Simulation summary

r²SCAN run on cubic CdSrCs2Cl6 in Fm-3m finished: volume = 32.5 Å3/atom